Calculations on AlGa4NP4 (P1) (-0.8% biaxial strain in the (001) plane) with PBEsol yield a hole mass (harmonic mean over directions) of 0.316 m_e, an energy relative to the unstrained cell of 1.374 meV/atom and a mean in-plane stress, positive in tension of -1.506 GPa.
With r2SCAN, we obtain for Rb₂TiWN₄ (I4̄) a density of 5.115 g/cm³, a mean distance to the nearest neighbour of 2.171 Å, a lattice constant a of 5.923 Å, a lattice constant c of 8.490 Å and a mean distance from the Rb site to its 4 nearest neighbours of 3.092 Å.
Calculations on AgAlSe₂O₈ (C2/m) (at a pressure of 2 GPa) with HSE06 yield a calculated smallest direct gap of 4.084 eV.
With LAK, we obtain for Sc₄SnGeSe₂ (P2/m) an energy of formation of -1.13 eV/atom.